DFT results

Calculations on Si3H8 adsorbed on Si(100)-(2×1) with Cl-Si-Si-Cl surface dimers (one Cl per dimer atom) (lateral cell area: 1.18 nm²) with transition-state theory on optB88-vdW//r2SCAN+rVV10 (remark: not checked against measurements) yield a log10(k_des/s⁻¹) for molecular desorption at 150 °C of 11.9 and a log10(k_des/s⁻¹) for molecular desorption at 250 °C of 12.7. With r2SCAN+rVV10, we obtain for tetrakis(dimethylamido)hafnium adsorbed on a full inhibitor layer of tris(dimethylamino)(methyl)silane (bound by SiMe(NMe2)3 → SiC5H15N2* + C2H6N*; 1.3 per nm²), less one molecule per cell, on bare W(110) (1.48 nm² cell) a closest approach of the molecule's Hf to any surface W atom of 2.92 angstrom, a vertical position of the precursor's Hf atom relative to the topmost non-hydrogen atom of the unperturbed layer, positive above of -1.1 angstrom and a sum of the Bader net atomic charges over the adsorbed molecule of -0.43 e. Calculations on the reaction [C3H3N2]* + HfCl4 → Cl* + [C3H3N2]HfCl3* at a full inhibitor layer of imidazole (bound by imidazole → C3H3N2* + ½ H2; 4.4 per nm²) on clean Ru(0001) surface (lateral cell area: 1.57 nm²) with optB88-vdW//r2SCAN+rVV10 (remark: not checked against measurements; from a constrained structure, not a true saddle; the top may be a constrained point on the way into the layer) yield an apparent barrier (transition state vs. separated reactants) of -0.65 eV. With rev-vdW-DF2//r2SCAN+rVV10, we obtain for the reaction Ru(EtCp)2 → Ru(EtCp)* + EtCp* (Ru(EtCp)2 = bis(ethylcyclopentadienyl)ruthenium) at a full inhibitor layer of 1,3-diisopropylimidazol-2-ylidene (bound by IiPr → IiPr*; 1.3 per nm²) on clean Cu(111) surface (lateral cell area: 1.48 nm²) (remark: not checked against measurements) an apparent barrier (transition state vs. separated reactants) of 2.48 eV, a barrier height measured from the adsorbed state of 3.16 eV and an energy change of reaction from isolated reactants to adsorbed products of 2.00 eV. With rev-vdW-DF2//r2SCAN+rVV10, we obtain for the reaction Mo(CO)6 → Mo(CO)5* + CO* at a full inhibitor layer of diethyl sulfide (bound by Et2S → C2H5S* + C2H5*; 2.6 per nm²) on clean Mo(110) surface (lateral cell area: 1.54 nm²) (remark: not checked against measurements; other bonds change too; the inhibitors move aside, over an unknown barrier; the top may be a constrained point on the way into the layer) an apparent barrier (transition state vs. separated reactants) of 1.10 eV and a TS energy on the inhibited surface relative to that on the uninhibited surface, each at its best site of 5.72 eV. With ωB97M-V//r2SCAN+rVV10, we obtain for the reaction Hf(NMe2)4 → HfC8H24N4(H)* (in which the surface's O-H bond parts, with what it took from the surface in brackets; Hf(NMe2)4 = tetrakis(dimethylamido)hafnium) at a full inhibitor layer of (dimethylamino)dimethyl(3,3,3-trifluoropropyl)silane (bound by SiMe2(C2H4CF3)(NMe2) + H* → SiC5H10F3* + C2H7N; 1.7 per nm²) on amorphous HfO₂ with 6.7 OH per 100 Å² of surface (lateral cell area: 1.19 nm²) (remark: not checked against measurements; a product has no bond to the surface, and might desorb; one patch of a glass that a learned potential made) an energy change of reaction from isolated reactants to adsorbed products of -0.35 eV. With optB88-vdW//r2SCAN+rVV10, we obtain for the reaction Co(CO)2* + H2 → Co(CO)(H2)* + CO on TiN(111), with a full layer of O in the places of the next N, and H on one O in three, carrying the product of O-H* + CoCp(CO)2 → O-Co(CO)2* + CpH (lateral cell area: 0.93 nm²) (remark: not checked against measurements; includes a rearrangement of the surface; the precursor's own reaction is doubtful) a barrier height measured from the adsorbed state of 1.08 eV. With HSE06-D3(BJ)//r2SCAN+rVV10, we obtain for the reaction O-H* + SiHCl3 → O-SiHCl2* + HCl on amorphous Al2O3 with 7.2 OH per nm² (1.11 nm² cell) (remark: r2SCAN+rVV10 missed its lab check on barriers; a lower path may exist; an adduct forms first, over the path's highest saddle; one patch of a glass that a learned potential made; the slab has a lower form) a transition-state energy of an earlier step on adsorption (relative to the separated reactants) of -0.48 eV.